Simulation summary

tetragonal MgCd$_{4}$S$_{5}$(210) slab (I-4, #82) by r2SCAN+rVV10 → IP 6.3 eV